Computed values

HCOOH adsorbed on Mo(110) with a precoverage of 2.9 (CH3)3CN nm⁻², 1.75 nm² cell by rev-vdW-DF2 → minimum bond length from adsorbed-species oxygen to surface molybdenum 2.09 Å, minimum bond length from adsorbed-species carbon to surface molybdenum 2.41 Å, maximum O–C bond distance in the adsorbate 1.47 Å, d_C–H of the adsorbed species 1.10 Å, d_O–H of the adsorbed species 0.98 Å
reaction N2* → 2 N* on Si-terminated tetragonal WSi2(112) precovered with 14.5 Si per nm², 1.24 nm² cell by r2SCAN+rVV10//rev-vdW-DF2 (remark: not checked against measurements; the surface itself rearranges; the layer rearranges into a lower form than its reference; an adsorbed state may be short-lived; the search may have missed a lower arrangement of the layer) → reaction energy with each species adsorbed separately -3.56 eV
indium monophosphide (InP), phosphorus antisite on the indium site neighboring a phosphorus antisite on the indium site (P_In–P_In), charge -1, spin 1/2, about C1 symmetry, nucleus: In with 4 P at 2.55 to 2.57 Å, 3.74 Å from the atom with the most spin by DFT-HSE06 (remark: this charge is never the stable one; the isotropic part lacks core polarization) → A(¹¹⁵In) principal value (smallest in magnitude) 206 MHz, ¹¹⁵In A-tensor principal component (middle in magnitude) 209 MHz, principal ¹¹⁵In hyperfine coupling constant of largest magnitude 227 MHz
bare Si(100), with buckled dimers (p(2×2)), C atom (in C9H17HfN2; bonded to H, 2 C and Hf; one of 5 alike) of the adsorbed product of the step HfCp(NMe2)3 → Hf(C5H5)(NMe2)2* + NMe2*, coverage 0.85 per nm² by PBEsol ΔSCF on r2SCAN+rVV10 geometries (remark: not checked against measurements; the product may have lower forms) → C 1s binding energy shift relative to C bonded to H, 2 C and Hf in gas-phase HfCp(NMe2)3 0.08 eV
surface-hydroxylated α-Al2O3(1-102) with both non-bridging (4.1 nm⁻²) and bridging (4.1 nm⁻²) OH, band of the O-H stretch of hydrogen-bonded OH bonded to three Al (the highest in wavenumber of 3 such; one mode per cell) at the reacting site after the step O-H* + SiMe3(NMe2) → O-SiMe3* + HNMe2, 1.2 nm² cell by rev-vdW-DF2 (remark: the product may have lower forms) → average bond length for the stretching mode 1.025 Å
elemental tantalum (Ta) (Im-3m), germanium–vacancy pair (V_Ta–Ge_Ta), in the lowest form on its migration path by RPBE (remark: the same calculation in PBEsol missed its lab check) → lowest eigenvalue of the elastic dipole tensor (positive for lattice expansion) -13.7 eV, intermediate principal elastic dipole component (sign convention: positive = expansive) -13.7 eV, maximum eigenvalue of the elastic dipole tensor P_ij (positive = expansive) -13.3 eV
α-cristobalite SiO2(101) with 2.4 OSiMe3 and 2.4 OH per nm², C atom (in a molecule with no bond to the surface; bonded to 2 H and 2 C) of intact adsorbed (3-aminopropyl)triethoxysilane, coverage 0.61 per nm² by r2SCAN ΔSCF on r2SCAN+rVV10 geometries (remark: not checked against measurements; one of several forms of this termination) → core-level C 1s binding-energy shift (relative to C bonded to 2 H and 2 C in gaseous APTES) -0.48 eV, initial-state part of the C 1s shift (relative to C bonded to 2 H and 2 C in gaseous APTES) 0.34 eV, final-state (screening) part of the C 1s shift (relative to C bonded to 2 H and 2 C in gaseous APTES) -0.82 eV
HBr/GaN(10-10)-(NH2,H) with one NH2 on every top Ga and one H on every top N, coverage 1.01 per nm², intact by HSE06-D3//r2SCAN+rVV10 (remark: not checked against measurements; at best metastable, as a reacted form is lower in r2SCAN+rVV10) → electronic adsorption energy ΔE_ads, exothermic negative -0.30 eV
platinum monosilicide (PtSi) (Pnma), off-center substitutional Cl at the Pt site by RPBE (remark: not checked against measurements; the crystal distorts easily, so it may depend on the cell) → ΔE_f relative to the most stable Cl site (Pt-rich limit set by E_f = 0 for a native defect) 0.89 eV, formation energy relative to the most stable Cl site, at the midpoint of the chemical potential range 0.31 eV
amorphous InGaZnO4 surface at a coverage of 6.9 OH per nm², C atom (in C2H5Al; bonded to 2 H, C and Al) of the adsorbed product of the step O-H* + O-AlEt2* → (O)2AlEt* + C2H6 (earlier: AlEt3 monomer binds at O-H and loses Et as C2H6), coverage 0.86 per nm² by r2SCAN on r2SCAN+rVV10 geometries (remark: one small patch, and a learned potential made the glass; the surface is metastable, as it has a lower form; the product may have lower forms) → ground-state partial charge on C from Bader analysis -0.53 e, final-state Bader charge of C, including the core-hole charge -1.28 e, adsorbate Bader electron gain in the core-hole state (overstates charge transfer) 0.15
freestanding (100)-oriented ZrO2 thin film 6 cation layers thick, cut from the ferroelectric orthorhombic Pca2_1 phase, polar axis c, with 1 HF taken up on each face per 26 Å² cell by r2SCAN+rVV10 (remark: not checked against measurements; the bare film is only metastable) → [E(slab + n HF) − E(bare slab) − n E(HF)]/n -2.482 eV
amorphous phase of In-Ga-Zn-O with 3:2:1 cation stoichiometry, Zn atom (neighbours O at 1.97, 1.99 and 2.00 Å; H at 1.71 Å; nearest metal Ga at 3.06 Å; 1.71 Å from the defect) at interstitial H (charge -1; as H on metal; nearest metals Zn at 1.7 Å, In at 1.8 Å, In at 2.6 Å, In at 3.3 Å and Ga at 3.7 Å) by LAK on r2SCAN geometries (remark: such values missed their lab check; a learned potential made the glass; usually not the lowest form at this charge; the sign means little, as η is near 1) → ⁶⁷Zn quadrupole coupling constant (C_Q) -9.8 MHz, asymmetry parameter η of the electric field gradient tensor 0.90
hydroxylated (001) face of monoclinic-phase HfO2 bearing 7.6 bridging OH groups per square nanometer, Cl atom (bonded to Si; one of 2 alike) of intact adsorbed SiCl4, coverage 0.95 per nm² by PBEsol ΔSCF on r2SCAN+rVV10 geometries (remark: not checked against measurements) → chemical shift ΔE_b of the chlorine 2p3/2 binding energy relative to chlorine bonded to silicon in SiCl4 vapour -1.80 eV
(111) face of bare aluminum, ordered monolayer of the phosphonic acid C11H25O3P (R-PO(OH)2 → RPO3H* + ½ H2, R = undecyl), 4.15 molecules per nm², 2 per cell by rev-vdW-DF2 → number of tail bonds in the gauche conformation 0 per cell, average number of molecule–surface bonds 2 per molecule, mean bonding distance between oxygen in the molecule and aluminum in the surface 1.94 Å
amorphous In-Ga-Zn oxide (In:Ga:Zn = 2:3:1), O atom (bonded to 2 In and 1 Ga; 3.36 Å from the defect) at an O vacancy (charge 0; the missing O was bonded to 2 In and 2 Ga; nearest metals Ga at 1.6 Å, In at 2.0 Å, In at 2.2 Å, Ga at 2.2 Å and Zn at 3.5 Å) by DFT-r2SCAN (remark: such values missed their lab check; a learned potential made the glass) → ¹⁷O quadrupole coupling C_Q (eQV_zz/h) 4.76 MHz, asymmetry parameter η of the electric field gradient tensor 0.26
TiN (Fm-3m), free-standing 1.6 nm diameter [100] nanowire, 90 atoms per repeat, as Ti45N45 by PBEsol on rescaled r2SCAN geometries (remark: not checked against measurements) → E − E_bulk per atom at 0 K 0.290 eV atom⁻¹, excess energy per unit nominal surface area at 0 K 1.99 J/m2
short-circuited TaN(111)/Pca2_1-Hf0.5Zr0.5O2(001)/TaN(111) heterostructure with each electrode terminated by its Ta plane, 8 cation planes thick, ordered alloy, rock-salt TaN strained to fit the film, abrupt single-domain model, polarization counted from cubic fluorite, with 1/2 O added for each outermost cation at its top interface, polarized toward the top interface by PBEsol on r2SCAN+rVV10 geometries (remark: the same calculation in HSE06 missed its lab check; an electrode reconstructed) → n-type SBH (polarization away from the interface) 0.84 eV, electron barrier height for polarization directed toward the interface 0.94 eV, p-type SBH (polarization away from the interface) 3.22 eV, hole SBH at the interface on the head side of the polarization vector 3.11 eV
two GaSe-type In2SSe layers, S-In-In-Se (from the bottom) on Se-In-In-S (from the bottom), AbbA BccB stacked, sites lettered from the bottom, anions in capitals by HSE06 on r2SCAN+rVV10 geometries (remark: not checked against measurements) → electrostatic potential offset Δφ of the upper layer relative to the lower (averaged over atomic positions) 36.3 mV
an extra Ta atom in organosilicate glass (SiCOH) with two methyl groups to three Si, mean over cells' lowest sites by DFT-r2SCAN (remark: not checked against measurements; the glass is a bond-switching model) → transition level ε(2+/+) measured from the VBM 1.49 eV, transition level ε(+/0) measured from the VBM 3.39 eV
the aqueous oxidation of the Si-Si bond of Si(AsH2)(SiH3)(OH)-SiH3 (a cluster model of silicon with arsenic) by H2O2, 3 further explicit waters, etchant at 1 mol/L, multistep oxidation by LC-ωPBE-D3(BJ)/SMD//B3LYP-D4 (remark: this method missed its lab check) → largest free energy barrier at 25 °C measured from the reactants or any preceding minimum 110.7 kJ mol⁻¹, log10 k (Eyring, per bond, k in s⁻¹, 25 °C, 1 M etchant) -6.6
ordered Mg0.75Cd0.25Te (P-43m), arsenic-on-cadmium substitution (As_Cd), an ordered alloy by DD-RSH-CAM (remark: this charge state isn't settled) → shortest As–Te separation, defect charge +2 2.69 Å, off-center distance of the As dopant, charge state +2 0.01 Å
t-phase Hf0.5Zr0.5O2 (P42/nmc) anion-doped with S on 6.25% of the anion sublattice, stress-free, one quasi-random Hf16Zr16O60S4 cell by r2SCAN+rVV10 (remark: this method missed its lab check; the tetragonal cell is distorted, and is tetragonal only on average) → relative energy with respect to the ferroelectric Pca2_1 phase 51.5 meV per formula unit
the aqueous cleavage of the Si-H bond of SiH(GeH3)(OH)-H (a cluster model of SiGe) by HF, 3 further explicit waters, etchant at 1 mol/L, associative path by DLPNO-CCSD(T)/CBS//B3LYP-D4 plus ωB97M-V/SMD solvation (remark: this method missed its lab check; in ωB97M-V/SMD it lies below a neighboring minimum, so is no barrier from that side) → ΔG‡(TS1) relative to separated reactants (Si–F formation + 2 H transfers, 25 °C) 70.0 kJ mol⁻¹
amorphous phase of In-Ga-Zn-O with 1:1:4 cation stoichiometry, Zn atom (bonded to 4 O; 3.64 Å from the defect) (the higher in coupling of 2 such) at interstitial H (charge -1; as a hydroxyl; nearest metals Ga at 2.4 Å, Ga at 2.6 Å, Ga at 2.6 Å, Zn at 2.7 Å and Zn at 2.8 Å) by HSE06 on r2SCAN geometries (remark: such values missed their lab check; a learned potential made the glass; it may ionize in a larger cell; metals trap two of the electrons, and in HSE06 such forms are almost never as stable as charge +1; includes a lasting rearrangement of the glass; the sign means little, as η is near 1) → ⁶⁷Zn quadrupole coupling constant (C_Q) 27.2 MHz
Si on C's site near the interface of nitrided SiO2 on the polar faces of 4H-SiC, 0.4 Å into the 4H-SiC from interface 2, the C face, (000-1), of 4H-SiC against nitrided SiO2, at a site bonded to 1 O + 3 Si by DFT-HSE06 (remark: one site in one model; one charge is only metastable; a charge may be bound only by the small cell; this method missed its lab check) → E_t − E_v (-1/-2), a-SiO2 6.25 eV, conduction band minimum of amorphous SiO2 minus the (-1/-2) charge transition level 1.22 eV
(111) face of bare rhodium, ordered monolayer of the alcohol C12H26O (R-OH → RO* + ½ H2, R = dodecyl), 5.36 molecules per nm², 1 per cell by optB88-vdW on rev-vdW-DF2 geometries (remark: not checked against measurements; noisy by about 0.05 eV) → surface work function prior to functionalisation 5.47 eV
MeOH adsorbed on diamond(111), with one H on each top C atom, coverage 1.14 per nm², intact by RPBE-D3//r2SCAN+rVV10 (remark: not checked against measurements) → electronic adsorption energy ΔE_ads, exothermic negative -0.18 eV
osmium monosilicide (OsSi) (Pm-3m), substrate-free layer, 0.42 nm thick, parallel to the (111) plane, 5 atomic layers, both faces Si-terminated, 300 K, current along [10-1] by PBEsol on rescaled r2SCAN geometries (remark: not checked against measurements) → ballistic conductance per unit width 4.74 G₀/nm, ballistic conductance normalised to cross-sectional area 0.865 ×10¹⁵ S/m², Sharvin conductance per unit area relative to the bulk value 1.84, ratio of electrical conductivity to that of the bulk for a common constant relaxation time 1.01
gaseous InMe2(StBu), name: (tert-butanethiolato)dimethylindium by G0W0@ωB97X-D3(BJ)//ωB97X-D3(BJ) (remark: not checked against measurements) → IE of occupied level 8, numbered from the top with degenerate levels merged 13.8 eV, IE of occupied level 9, numbered from the top with degenerate levels merged 14.1 eV, IE of occupied level 10, numbered from the top with degenerate levels merged 15.3 eV, IE of occupied level 11, numbered from the top with degenerate levels merged 17.6 eV, IE of occupied level 12, numbered from the top with degenerate levels merged 21.2 eV, IE of occupied level 13, numbered from the top with degenerate levels merged 21.5 eV
hexagonal lanthanum(III) oxide (P-3m1), silicon-on-lanthanum substitution (Si_La), net spin 0 μB at charge +1 and 1 μB at charge 0 by HISS (remark: one charge is never the lowest (negative U); depends on the cell's size) → configuration-coordinate difference ΔQ between the q = +1 and q = 0 equilibrium geometries 3.17 amu^½ Å, maximum ionic displacement between the +1 and 0 charge states 0.17 Å
SiH2I adsorbed on F-precovered (14.8 nm⁻²) Si-terminated Mo3Si(110), 1.35 nm² cell by optB88-vdW//rev-vdW-DF2 (remark: the same calculation in rev-vdW-DF2 missed its lab check on clean surfaces; the surface itself rearranges; the layer rearranges into a lower form than its reference; the layer has a lower arrangement that the search missed; may include a further rebuilding of the surface) → formation energy relative to SiH4(g), HI(g) and H2(g) -0.57 eV
H-passivated Si0.5Ge0.5(100)-2×1 (one H on every dimer atom) after an uptake of 3.3 HCl/nm², recoil ejection of GeHSiCl3 from the surface, kick along the outward normal to the group GeHSiCl3 as a whole, which has 1 Ge-Ge and 1 Ge-Si bonds to the surface and whose Ge lies 3.46 Å below the highest atom, 1.22 nm² cell at 0 K by DFT-r2SCAN (remark: on a coarse k-mesh that may miss the band edges) → calculated band gap E_g of the slab prior to recoil 1.85 eV